Simulation summary

Al(CH₃)₂Cl(ads) → Al(CH₃)Cl(ads) + CH₃(ads) on CoAl(110) (Al/Co termination, Al precoverage 14.3 nm⁻²), periodic surface cell of 0.91 square nanometres | harmonic transition-state theory on RPBE//rev-vdW-DF2 (remark: may be too fast, as any rise to the separated fragments isn't counted) | log10 of the reactive sticking coefficient at 300 °C: 0.0
TiSi₂(111) surface reaction TiCl₄* → TiCl₃* + Cl* (C54 structure, Si-terminated slab, 17.6 at./nm² of preadsorbed H), periodic surface cell of 1.36 square nanometres | harmonic transition-state theory on RPBE//rev-vdW-DF2 (remark: the layer has a lower arrangement that the search missed; the barrier may be too high, as the path starts above the reactants' lowest state; the surface itself rearranges; the search may have missed a lower arrangement of the layer; may include a further rebuilding of the surface; may be too fast, as any rise to the separated fragments isn't counted) | decadic logarithm of the reactive sticking coefficient at 300 °C in the absence of blocking by the layer: -16.0
(CH₃)₂NNH₂* decomposition into N(CH₃)₂* and NH₂* on the Ru(0001) surface carrying 1.9 chd per nm², 1.59 nm² cell, chd: 1,3-cyclohexadiene | harmonic transition-state theory on optB88-vdW//rev-vdW-DF2 (remark: the same calculation in rev-vdW-DF2 missed its lab check on clean surfaces' barriers; any barrier to entering the layer is left out; may be too fast, as any rise to the separated fragments isn't counted) | decadic logarithm of the reactive sticking coefficient at 300 °C in the absence of blocking by the layer: 0.0
the reaction Mo(CH2CHCH2)4* → Mo(CH2CHCH2)3(CH2CHCH)* + H* on Mo(110) precovered with 11.4 H per nm², 1.75 nm² cell | harmonic transition-state theory on optB88-vdW//rev-vdW-DF2 (remark: the same calculation in rev-vdW-DF2 missed its lab check on clean surfaces' barriers; any barrier to entering the layer is left out; may be too fast, as any rise to the separated fragments isn't counted) | decadic logarithm of the reactive sticking coefficient at 300 °C in the absence of blocking by the layer: 0.0
dissociation of adsorbed CH₃CH₂I into adsorbed CH₃CHI and H on PF₃-precovered Ir(111) (2.9 PF₃ per nm²), periodic surface cell of 1.03 square nanometres | harmonic transition-state theory on rev-vdW-DF2 (remark: this method missed its lab check on clean surfaces' barriers; any barrier to entering the layer is left out; further bonds break past the saddle) | decadic logarithm of the reactive sticking coefficient at 300 °C in the absence of blocking by the layer: -1.6
NbBr₅* ⟶ NbBr₄* + Br* on a 6.5 nm⁻² Br-precovered, Si-terminated NbSi₂(101̄2) surface, periodic surface cell of 1.53 square nanometres | harmonic transition-state theory on rev-vdW-DF2 (remark: this method missed its lab check on clean surfaces' barriers; the surface itself rearranges; the barrier may be far too high, as the top wasn't joined to the reactant; any barrier to entering the layer is left out; no saddle, as the path falls straight to the products; may be too fast, as any rise to the separated fragments isn't counted) | decadic logarithm of the reactive sticking coefficient at 300 °C in the absence of blocking by the layer: -4.5
the reaction RuCl2(CO)3* → RuCl(CO)3* + Cl* on Ru/Si-terminated CsCl-type RuSi(110) precovered with 6.2 CH3 per nm², 0.97 nm² cell | harmonic transition-state theory on r2SCAN+rVV10//rev-vdW-DF2 (remark: the same calculation in rev-vdW-DF2 missed its lab check on clean surfaces' barriers; the barrier may be too high, as the path starts above the reactants' lowest state; the saddle has no imaginary mode on a rigid slab; the surface itself rearranges; the layer rearranges into a higher form than its reference, and a lower one may exist; may be too fast, as any rise to the separated fragments isn't counted) | decadic logarithm of the reactive sticking coefficient at 300 °C in the absence of blocking by the layer: 0.0
elementary reaction AlH2(Cp)* → AlH(Cp)* + H* at the Al/Ru-terminated (110) face of RuAl | harmonic transition-state theory on RPBE//rev-vdW-DF2 | log10 of the reactive sticking coefficient at 300 °C: 0.0
the reaction HCHO* → CH2* + O* on Rh(111) precovered with 1.9 (MeCp) per nm², 1.57 nm² cell | harmonic transition-state theory on optB88-vdW//rev-vdW-DF2 (remark: the same calculation in rev-vdW-DF2 missed its lab check on clean surfaces' barriers; any barrier to entering the layer is left out) | decadic logarithm of the reactive sticking coefficient at 300 °C in the absence of blocking by the layer: -3.4
reaction Co(CH₂CHCH₂)(CO)₃* → Co(CO)₃* + CH₂CHCH₂* on the Co/Si termination of CoSi(100) precovered by CH₂CHCH₂ at 2.6 per nm², periodic surface cell of 1.56 square nanometres | harmonic transition-state theory on rev-vdW-DF2 (remark: this method missed its lab check on clean surfaces' barriers; any barrier to entering the layer is left out; may be too fast, as any rise to the separated fragments isn't counted) | decadic logarithm of the reactive sticking coefficient at 300 °C in the absence of blocking by the layer: -3.4
the reaction AlH3(N(CH3)3)* → AlH3* + N(CH3)3* on Al-terminated γ-TiAl(110) precovered with 7.3 Br per nm², 1.37 nm² cell | harmonic transition-state theory on r2SCAN+rVV10//rev-vdW-DF2 (remark: the same calculation in rev-vdW-DF2 missed its lab check on clean surfaces' barriers; the layer has a lower arrangement that the search missed; the barrier may be too high, as the path starts above the reactants' lowest state; the saddle has no imaginary mode on a rigid slab; the surface itself rearranges; counts from the reactant's rearranged layer; the top may be too high, as its layer is in a higher form than the reactant's; may include a further rebuilding of the surface; any barrier to entering the layer is left out; the slab's lower magnetic state isn't used; may be too fast, as any rise to the separated fragments isn't counted) | decadic logarithm of the reactive sticking coefficient at 300 °C in the absence of blocking by the layer: 0.0
SiH₂Cl₂* → SiHCl₂* + H* step on Si-terminated t-WSi₂(112) at a CH₃ precoverage of 4.8 nm⁻², periodic surface cell of 1.24 square nanometres | harmonic transition-state theory on RPBE//rev-vdW-DF2 (remark: the surface itself rearranges; the saddle is mainly another motion than the bond's breaking) | decadic logarithm of the reactive sticking coefficient at 300 °C in the absence of blocking by the layer: -22.2